DFT results

r2SCAN+rVV10 run on (101̄1)-oriented Mo₃N₂ surface (space group No. 166), 7.3 Å thin film finished: work function Φ = 4.63 eV
r2SCAN+SOC run on (1 0 0)-oriented In₅PAs₄ surface (space group No. 139), 4.0 Å thin film finished: work function Φ = 4.72 eV
r2SCAN+D3(BJ)-ATM run on (1 0 0)-oriented Sc₂Se surface (space group No. 62), 7.2 Å thin film finished: work function Φ = 3.47 eV
r2SCAN run on (1 1 0)-oriented Sc₅RhAu₄ surface (space group No. 123), 9.4 Å thin film finished: work function Φ = 3.68 eV